First-principles data

Ag2ZnGeSeTe3 (Cm) by PET-MAD-S 1.6 (machine-learned potential) => B0 47 GPa
BaRuRhP2 (I-4m2) by HSE06 => B0 101 GPa
ZnTaN2 (I41/amd) by GGA-PBEsol => B0 269 GPa
BeCd4S2Se3 (Imm2) by PET-OMat-S (machine-learned potential) => B0 52 GPa
Cd5Zn3Se4Te4 (R3m) by Stillinger-Weber (force field) => B0 51 GPa
Sr2CaSbBr2Cl (P4/mmm) by GGA-PBEsol => B0 30 GPa
SrMgCu2 (R-3m) by MACE-MPA-0 (machine-learned potential) => B0 35 GPa
Ga6N2P2SbAs (P1) by MACE-MPA-0 (machine-learned potential) => B0 65 GPa
Mg2Hg4Se5S (Cm) by GGA-PBEsol (remark: doubtful: it relaxed to a cell whose proportions differ from the given one's by over 8%) => B0 51 GPa
Nd3SrN (Pm-3m) by MACE-MPA-0 (machine-learned potential) => B0 48 GPa
Cu4Zn2Al (I4/mmm) by MACE-MPA-0 (machine-learned potential) => B0 97 GPa
Ru3LiSi2 (P4/mmm) by GGA-PBEsol => B0 174 GPa
BaGa2Te4 (P4/nbm) by HISS => B0 24 GPa
Nb2Ru3Co (R-3m) by GGA-PBEsol => B0 276 GPa
In2Ga2AlAs5 (Imm2) by PET-OMAD-S (machine-learned potential) => B0 59 GPa
SnHfO3 (R3m) by SevenNet-l3i5 (machine-learned potential) => B0 119 GPa
Rb2AsBr5 (I4mm) by GGA-PBEsol => B0 11 GPa
Li2YSbSe4 (P2/m) by PET-OMAD-S (machine-learned potential) => B0 41 GPa
Mn4Al3In (I4/mmm) by GGA-PBEsol => B0 136 GPa
Zr3Pt2LiZn3 (P-62m) by GGA-PBEsol => B0 125 GPa
K2Sr2AsP (P-4m2) by PET-OMat-S (machine-learned potential) => B0 25 GPa
LiCdSb (P6_3mc) by GGA-PBEsol => B0 42 GPa
Y2Ga2Se (R-3m) by PET-OMat-S (machine-learned potential) => B0 67 GPa
Hf3Te2Se (R32) by LDA => B0 126 GPa
Mo5CuAl2 (P-4m2) by EAM (force field) => B0 184 GPa
NaGaSe2 (P-3m1) by GGA-PBEsol => B0 48 GPa
TiTaMoRu (P4mm) by SevenNet-l3i5 (machine-learned potential) => B0 231 GPa
CsCl-type RuSi (Pm-3m) by PET-OMAD-S (machine-learned potential) => B0 250 GPa
TaWB (Cmcm) by GGA-PBEsol => B0 311 GPa
CoCu7 (Fm-3m) by GGA-PBEsol (remark: not the ground state) => B0 172 GPa
In2AlAs3 (C222_1) by GGA-PBEsol => B0 61 GPa
SrCa4S5 (C2/m) by MACE-MPA-0 (machine-learned potential) => B0 55 GPa